DFT results

Within r²SCAN+SOC, holes in Bi2MgSnO6 (space group R3) is found to have a thermoelectric power at 900 K and a carrier density of 1e+18 cm⁻³ of 844 μV/K, a thermoelectric power at 900 K and a carrier density of 1e+19 cm⁻³ of 645 μV/K, a thermoelectric power at 900 K and a carrier density of 1e+20 cm⁻³ of 447 μV/K and a thermoelectric power at 900 K and a carrier density of 1e+21 cm⁻³ of 248 μV/K.
Holes in the valence band of hafnium ruthenium palladium antimonide (Hf₂RuPdSb₂) (space group I4̄2d, tetragonal) was studied in r²SCAN+SOC (remark: The undoped crystal's own electrons and holes change the coefficient by 10 μV/K or more up to 10¹⁸ per cm³ at 900 K, and the second set's often at heavier doping and lower temperature too. Those values hang on the gap, and on giving electrons and holes the same relaxation time. HSE06 gives these bands a gap of 1.12 eV), where its thermoelectric power at 900 K and a carrier density of 1e+18 cm⁻³ equals 404 μV/K, its thermoelectric power at 900 K and a carrier density of 1e+19 cm⁻³ equals 534 μV/K, its thermoelectric power at 900 K and a carrier density of 1e+20 cm⁻³ equals 347 μV/K and its thermoelectric power at 900 K and a carrier density of 1e+21 cm⁻³ equals 172 μV/K.
Within r²SCAN+SOC, holes in the valence band of strontium antimonide (SrSb₂) (space group P2₁/m, monoclinic) (remark: The undoped crystal's own electrons and holes change the coefficient by 10 μV/K or more up to 10¹⁹ per cm³ at 300 K, up to 10²⁰ at 600 K and up to 10²⁰ at 900 K, and the second set's often at heavier doping and lower temperature too. Those values, of which some even have their sign reversed, hang on the gap, and on giving electrons and holes the same relaxation time. r2SCAN usually makes a gap too narrow. HSE06 gives these bands a gap of 0.07 eV) is found to have a thermoelectric power at 900 K and a carrier density of 1e+18 cm⁻³ of -50 μV/K, a thermoelectric power at 900 K and a carrier density of 1e+19 cm⁻³ of -43 μV/K, a thermoelectric power at 900 K and a carrier density of 1e+20 cm⁻³ of 25 μV/K and a thermoelectric power at 900 K and a carrier density of 1e+21 cm⁻³ of 65 μV/K.
N-type carriers in ordered CaZr₀.₅Ti₀.₅SiO₅ (space group P1̄, triclinic) was studied in r²SCAN+SOC (remark: The electrons are so heavy that they may hop rather than move in bands, which the calculation assumes), where its thermoelectric power at 900 K and a carrier density of 1e+18 cm⁻³ equals -792 μV/K, its thermoelectric power at 900 K and a carrier density of 1e+19 cm⁻³ equals -594 μV/K, its thermoelectric power at 900 K and a carrier density of 1e+20 cm⁻³ equals -395 μV/K and its thermoelectric power at 900 K and a carrier density of 1e+21 cm⁻³ equals -191 μV/K.
Within r²SCAN+SOC, holes in the valence band of sodium aluminum selenide (NaAlSe₂) (space group I4/mcm, tetragonal) is found to have a thermoelectric power at 900 K and a carrier density of 1e+18 cm⁻³ of 747 μV/K, a thermoelectric power at 900 K and a carrier density of 1e+19 cm⁻³ of 549 μV/K, a thermoelectric power at 900 K and a carrier density of 1e+20 cm⁻³ of 352 μV/K and a thermoelectric power at 900 K and a carrier density of 1e+21 cm⁻³ of 161 μV/K.
Within HSE06+SOC, holes in the valence band of tungstia (space group Pbcm, orthorhombic) is found to have a thermoelectric power at 900 K and a carrier density of 1e+18 cm⁻³ of 794 μV/K, a thermoelectric power at 900 K and a carrier density of 1e+19 cm⁻³ of 595 μV/K, a thermoelectric power at 900 K and a carrier density of 1e+20 cm⁻³ of 398 μV/K and a thermoelectric power at 900 K and a carrier density of 1e+21 cm⁻³ of 208 μV/K.
Within HSE06+SOC, n-type carriers in ordered InSe₀.₂₅S₀.₇₅ (space group Pmn2₁, orthorhombic) is found to have a thermoelectric power at 900 K and a carrier density of 1e+18 cm⁻³ of -551 μV/K, a thermoelectric power at 900 K and a carrier density of 1e+19 cm⁻³ of -354 μV/K and a thermoelectric power at 900 K and a carrier density of 1e+20 cm⁻³ of -172 μV/K.
Within HSE06+SOC, electrons in CaTi2SnO6 (space group Amm2) is found to have a thermoelectric power at 900 K and a carrier density of 1e+18 cm⁻³ of -719 μV/K, a thermoelectric power at 900 K and a carrier density of 1e+19 cm⁻³ of -521 μV/K, a thermoelectric power at 900 K and a carrier density of 1e+20 cm⁻³ of -322 μV/K and a thermoelectric power at 900 K and a carrier density of 1e+21 cm⁻³ of -127 μV/K.
Within HSE06+SOC, n-type carriers in calcium indium arsenide (Ca₃In₂As₄) (space group Pnnm, orthorhombic) is found to have a thermoelectric power at 900 K and a carrier density of 1e+18 cm⁻³ of -455 μV/K, a thermoelectric power at 900 K and a carrier density of 1e+19 cm⁻³ of -286 μV/K and a thermoelectric power at 900 K and a carrier density of 1e+20 cm⁻³ of -176 μV/K.
Within HSE06+SOC, holes in the valence band of CdSnSbAs (space group I2₁2₁2₁, orthorhombic) is found to have a thermoelectric power at 900 K and a carrier density of 1e+18 cm⁻³ of -52 μV/K, a thermoelectric power at 900 K and a carrier density of 1e+19 cm⁻³ of 66 μV/K, a thermoelectric power at 900 K and a carrier density of 1e+20 cm⁻³ of 186 μV/K and a thermoelectric power at 900 K and a carrier density of 1e+21 cm⁻³ of 82 μV/K.
Within HSE06+SOC, holes in the valence band of Ag₂HgSiTeSe₃ (space group Cm, monoclinic) is found to have a thermoelectric power at 900 K and a carrier density of 1e+18 cm⁻³ of 333 μV/K, a thermoelectric power at 900 K and a carrier density of 1e+19 cm⁻³ of 502 μV/K, a thermoelectric power at 900 K and a carrier density of 1e+20 cm⁻³ of 311 μV/K and a thermoelectric power at 900 K and a carrier density of 1e+21 cm⁻³ of 122 μV/K.
Within HSE06+SOC, electrons in BiPdSbO6 (space group P-31c) is found to have a thermoelectric power at 900 K and a carrier density of 1e+18 cm⁻³ of -768 μV/K, a thermoelectric power at 900 K and a carrier density of 1e+19 cm⁻³ of -570 μV/K, a thermoelectric power at 900 K and a carrier density of 1e+20 cm⁻³ of -371 μV/K and a thermoelectric power at 900 K and a carrier density of 1e+21 cm⁻³ of -169 μV/K.
Within HSE06+SOC, holes in the valence band of BaTeSe (space group Imm2, orthorhombic) is found to have a thermoelectric power at 900 K and a carrier density of 1e+18 cm⁻³ of -13 μV/K, a thermoelectric power at 900 K and a carrier density of 1e+19 cm⁻³ of -13 μV/K, a thermoelectric power at 900 K and a carrier density of 1e+20 cm⁻³ of -15 μV/K and a thermoelectric power at 900 K and a carrier density of 1e+21 cm⁻³ of -35 μV/K.
Holes in the valence band of silver magnesium tin sulfide (Ag₂MgSnS₄) (space group P4̄2m, tetragonal) was studied in HSE06+SOC, where its thermoelectric power at 900 K and a carrier density of 1e+18 cm⁻³ equals 770 μV/K, its thermoelectric power at 900 K and a carrier density of 1e+19 cm⁻³ equals 572 μV/K, its thermoelectric power at 900 K and a carrier density of 1e+20 cm⁻³ equals 375 μV/K and its thermoelectric power at 900 K and a carrier density of 1e+21 cm⁻³ equals 193 μV/K.
N-type carriers in strontium calcium phosphide (Sr₈CaP₆) (space group R3̄, rhombohedral) was studied in r²SCAN+SOC (remark: The undoped crystal's own electrons and holes change the coefficient by 10 μV/K or more up to 10¹⁸ per cm³ at 900 K, and the second set's often at heavier doping and lower temperature too. Those values hang on the gap, and on giving electrons and holes the same relaxation time. r2SCAN usually makes a gap too narrow. HSE06 gives these bands a gap of 1.23 eV), where its thermoelectric power at 900 K and a carrier density of 1e+18 cm⁻³ equals -525 μV/K, its thermoelectric power at 900 K and a carrier density of 1e+19 cm⁻³ equals -400 μV/K, its thermoelectric power at 900 K and a carrier density of 1e+20 cm⁻³ equals -212 μV/K and its thermoelectric power at 900 K and a carrier density of 1e+21 cm⁻³ equals -70 μV/K.
Holes in Na4B2O5 (space group C2/c) was studied in r²SCAN+SOC (remark: The holes are so heavy that they may hop rather than move in bands, which the calculation assumes), where its thermoelectric power at 900 K and a carrier density of 1e+18 cm⁻³ equals 878 μV/K, its thermoelectric power at 900 K and a carrier density of 1e+19 cm⁻³ equals 679 μV/K, its thermoelectric power at 900 K and a carrier density of 1e+20 cm⁻³ equals 480 μV/K and its thermoelectric power at 900 K and a carrier density of 1e+21 cm⁻³ equals 280 μV/K.
Within HSE06+SOC, holes in Cd2Sn2As3P (space group C2) is found to have a thermoelectric power at 900 K and a carrier density of 1e+18 cm⁻³ of 111 μV/K, a thermoelectric power at 900 K and a carrier density of 1e+19 cm⁻³ of 416 μV/K, a thermoelectric power at 900 K and a carrier density of 1e+20 cm⁻³ of 246 μV/K and a thermoelectric power at 900 K and a carrier density of 1e+21 cm⁻³ of 108 μV/K.
Within r²SCAN+SOC, holes in the valence band of aluminum telluride (Al₂Te₅) (space group I4/m, tetragonal) (remark: The undoped crystal's own electrons and holes change the coefficient by 10 μV/K or more up to 10¹⁸ per cm³ at 900 K, and the second set's often at heavier doping and lower temperature too. Those values hang on the gap, and on giving electrons and holes the same relaxation time. r2SCAN usually makes a gap too narrow. HSE06 gives these bands a gap of 1.58 eV) is found to have a thermoelectric power at 900 K and a carrier density of 1e+18 cm⁻³ of 738 μV/K, a thermoelectric power at 900 K and a carrier density of 1e+19 cm⁻³ of 551 μV/K, a thermoelectric power at 900 K and a carrier density of 1e+20 cm⁻³ of 352 μV/K and a thermoelectric power at 900 K and a carrier density of 1e+21 cm⁻³ of 154 μV/K.
Within HSE06+SOC, n-type carriers in cubic disilver oxide is found to have a thermoelectric power at 900 K and a carrier density of 1e+18 cm⁻³ of -538 μV/K, a thermoelectric power at 900 K and a carrier density of 1e+19 cm⁻³ of -356 μV/K and a thermoelectric power at 900 K and a carrier density of 1e+20 cm⁻³ of -171 μV/K.
Within HSE06+SOC, electrons in ZnInGaSe2S2 (space group P1) is found to have a thermoelectric power at 900 K and a carrier density of 1e+18 cm⁻³ of -437 μV/K, a thermoelectric power at 900 K and a carrier density of 1e+19 cm⁻³ of -245 μV/K and a thermoelectric power at 900 K and a carrier density of 1e+20 cm⁻³ of -94 μV/K.
Holes in YAgCr2O8 (space group I-4) was studied in HSE06+SOC (remark: The holes are so heavy that they may hop rather than move in bands, which the calculation assumes), where its thermoelectric power at 900 K and a carrier density of 1e+18 cm⁻³ equals 842 μV/K, its thermoelectric power at 900 K and a carrier density of 1e+19 cm⁻³ equals 643 μV/K, its thermoelectric power at 900 K and a carrier density of 1e+20 cm⁻³ equals 445 μV/K and its thermoelectric power at 900 K and a carrier density of 1e+21 cm⁻³ equals 247 μV/K.
Holes in the valence band of alpha-dimagnesium tricarbide was studied in HSE06+SOC, where its thermoelectric power at 900 K and a carrier density of 1e+18 cm⁻³ equals 747 μV/K, its thermoelectric power at 900 K and a carrier density of 1e+19 cm⁻³ equals 549 μV/K, its thermoelectric power at 900 K and a carrier density of 1e+20 cm⁻³ equals 353 μV/K and its thermoelectric power at 900 K and a carrier density of 1e+21 cm⁻³ equals 173 μV/K.
Holes in the valence band of CaGe₂O₅ (space group P1̄, triclinic) was studied in HSE06+SOC, where its thermoelectric power at 900 K and a carrier density of 1e+18 cm⁻³ equals 808 μV/K, its thermoelectric power at 900 K and a carrier density of 1e+19 cm⁻³ equals 610 μV/K, its thermoelectric power at 900 K and a carrier density of 1e+20 cm⁻³ equals 411 μV/K and its thermoelectric power at 900 K and a carrier density of 1e+21 cm⁻³ equals 212 μV/K.
Within r²SCAN+SOC, holes in the valence band of Al₂CS (space group P4̄m2, tetragonal) (remark: The undoped crystal's own electrons and holes change the coefficient by 10 μV/K or more up to 10¹⁸ per cm³ at 900 K, and the second set's often at heavier doping and lower temperature too. Those values hang on the gap, and on giving electrons and holes the same relaxation time. r2SCAN usually makes a gap too narrow. HSE06 gives these bands a gap of 1.18 eV) is found to have a thermoelectric power at 900 K and a carrier density of 1e+18 cm⁻³ of 379 μV/K, a thermoelectric power at 900 K and a carrier density of 1e+19 cm⁻³ of 574 μV/K, a thermoelectric power at 900 K and a carrier density of 1e+20 cm⁻³ of 391 μV/K and a thermoelectric power at 900 K and a carrier density of 1e+21 cm⁻³ of 234 μV/K.